Computed values

harmonic transition-state theory on rev-vdW-DF2 gives surface decomposition of Ta(CH3)2Cl* to Ta(CH3)2* + Cl* on the Al termination of Al3Ta(110) (remark: this method missed its lab check on barriers) a decadic logarithm of the forward rate coefficient in s⁻¹ at 200 °C of 7.8, a decadic logarithm of the forward rate coefficient in s⁻¹ at 300 °C of 8.8, a decadic logarithm of the forward rate coefficient in s⁻¹ at 400 °C of 9.4 and a log10 of the backward rate constant in site⁻¹ s⁻¹ at 300 °C and unit coverages of 9.6.
optB88-vdW on rev-vdW-DF2 geometries gives an ordered monolayer of the phosphonic acid C11H25O3P (R-PO(OH)2 → RPO3H* + ½ H2, R = undecyl) on clean Ru(0001) (3.17 molecules per nm², 1 per cell) (remark: not checked against measurements) an average reaction energy per adsorbate (uncoated surface and gas as reference, negative = favourable) of -3.20 eV.
DFT (PBEsol) gives polar orthorhombic (Pca21) HfO2 with Gd on 12.5% of the cation sites and compensating vacancies on 3.12% of the O sites ((111) film at +2% biaxial strain, one quasi-random Hf28Gd4O62 cell, single domain, axis 1 the long one and 3 along the polarization as counted from fluorite) (remark: not checked against measurements) an elastic stiffness constant C44 of 55 GPa, an elastic stiffness constant C55 of 44 GPa and an elastic stiffness constant C66 of 72 GPa.
PBEsol on r²SCAN geometries predicts that Mo on Ti's site in TiSi2 [Fddd] (rich limits set by the pure elements or spontaneous vacancies, ignoring other compounds) (remark: not checked against measurements) has a solution energy of Mo under Ti-rich conditions, relative to bulk Mo of 0.13 eV and a solution energy of Mo under Si-rich conditions, relative to bulk Mo of -1.88 eV.
B3LYP-D4/C-PCM with 12 explicit outer waters predicts that [SbCl3(OH)2]2− in water (square pyramidal, singlet) (remark: a species often fell apart among outer waters) has a mean distance from antimony to the coordinated chlorine atoms of 2.876 Å, a mean bond length ⟨Sb–OH⟩ of 2.030 Å, a number of H-bonds donated by the solute to the outer waters of 1 and a number of HOH···solute hydrogen bonds from the outer waters of 9.
HSE06+D3(BJ)//r²SCAN+rVV10 predicts that an adsorbed gold cluster of 6 atoms on clean α-Al2O3(0001) (lowest form found, unreacted with the surface) (remark: the same calculation in r2SCAN+rVV10 missed its lab check; the flat form isn't level) has an energy gain per atom on clustering of isolated adatoms (positive if clustering is favourable) of 1.54 eV, an average energy per atom needed to remove all atoms of the cluster from the surface to vacuum as free atoms of 2.50 eV and an E_frag (4 + 2 atoms, fragments adsorbed) of 1.38 eV.
r²SCAN+rVV10 predicts that the reaction Ru(EtCp)(NC4H4) → C11H12NRu* + H* (by C-H scission; Ru(EtCp)(NC4H4) = (ethylcyclopentadienyl)(pyrrolyl)ruthenium) on bare W(110) (1.13 nm² cell) (remark: this method missed its lab check on barriers; crowded by its periodic images; the adsorbed molecule has a nearly broken bond) has an activation energy Ea referenced to the adsorbed state of 1.45 eV.
ωB97M-V without VV10//ωB97X-D3(BJ) gives gaseous AsH2Et (name: ethylarsine) a permanent dipole moment of 0.99 D.
CCSD(T)//ωB97X-D3(BJ) gives the gas-phase electron-impact dissociative ionization C2F5Br + e⁻ → Br⁺ + C2F5 + 2e⁻ (parent molecule: bromopentafluoroethane) a thermochemical threshold at 0 K of 14.59 eV.
r²SCAN ΔSCF on HSE06 geometries predicts that an O atom (bonded to 3 Al at 1.84 to 2.14 Å and 1 In at 2.32 Å; 1.1 Å into the amorphous Al2O3 from the interface) in a stack of amorphous Al2O3 on bixbyite In2O3(001) (remark: atoms' shifts narrowly missed their lab check; one small model of the interface; includes this model's interface dipole) has a core-level O 1s binding-energy shift (relative to the mean line inside the bixbyite In2O3) of 0.53 eV.
HSE06 on r²SCAN geometries gives an O atom (bonded to 2 In, 1 Ga and 1 Zn; 3.11 Å from the defect) at an O vacancy holding one H (charge +1; as H on metal; the missing O was bonded to 1 Ga and 3 Zn; nearest metals Zn at 1.8 Å, Zn at 1.9 Å, Zn at 2.6 Å, Ga at 3.0 Å and In at 3.4 Å) in a-InGaZnO4 (remark: such values missed their lab check; a learned potential made the glass) an electric quadrupole coupling constant C_Q of the O-17 nucleus of -3.13 MHz.
transition-state theory on r²SCAN+rVV10 predicts that SiH3(NSi2H6) adsorbed on clean Cu(111) (0.88 nm² cell) has an Ea(molecular desorption, 250 °C) in the Arrhenius rate law of 1.38 eV, a log10 A (s⁻¹), molecular desorption, 250 °C of 19.1, a common logarithm of k_des in s⁻¹ for the molecularly adsorbed species leaving intact at 150 °C of 2.7, a common logarithm of k_des in s⁻¹ for the molecularly adsorbed species leaving intact at 250 °C of 5.8, a common logarithm of k_des in s⁻¹ for the molecularly adsorbed species leaving intact at 350 °C of 7.9 and a common logarithm of k_des in s⁻¹ for the molecularly adsorbed species leaving intact at 450 °C of 9.4.
B2GP-PLYP-D3(BJ)//ωB97X-D3(BJ) gives the unimolecular gas-phase decomposition of HN3 to N2 + NH (parent molecule: hydrazoic acid) (remark: not checked against measurements) a bond dissociation energy at 0 K of 0.68 eV.
ωB97M-V//ωB97X-D3(BJ) predicts that the gas-phase reaction HfCpCl3 + B(OH)(OSiH3)2 → Hf(OB(OSiH3)2)CpCl2 + HCl (second reactant: a molecular model of boron's hydroxyl; surface modeled: silica) (remark: not checked against measurements) has an enthalpy of reaction at 298 K of 9.3 kJ/mol, a Gibbs free energy of reaction at 100 °C and 1 bar of 22.7 kJ/mol, a Gibbs free energy of reaction at 200 °C and 1 bar of 27.3 kJ/mol, a Gibbs free energy of reaction at 300 °C and 1 bar of 31.9 kJ/mol and a Gibbs free energy of reaction at 400 °C and 1 bar of 36.6 kJ/mol.
r²SCAN+rVV10//rev-vdW-DF2 gives atomic B adsorbed on Si-terminated tetragonal WSi2(112) (remark: the same calculation in rev-vdW-DF2 missed its lab check; an adsorbed atom has sunk below the surface) a ΔEf [BH3(g)/H2(g) reference] of -0.42 eV.
optB88-vdW//r²SCAN+rVV10 predicts that the reaction CoCp2 → C10H9Co* + H* (by C-H scission; CoCp2 = bis(cyclopentadienyl)cobalt) at a full inhibitor layer of acetylacetone (enol) (bound by Hacac → C5H7O2* + ½ H2; 2.7 per nm²) on clean Co(0001) (1.47 nm² cell) (remark: not checked against measurements; the inhibitors move aside, over an unknown barrier) has a ΔETS (vs. separated reactants) of 1.73 eV, an activation energy Ea referenced to the adsorbed state of 2.50 eV and an increase in TS energy caused by the inhibitor, relative to the uninhibited surface, each at its best site of 2.75 eV.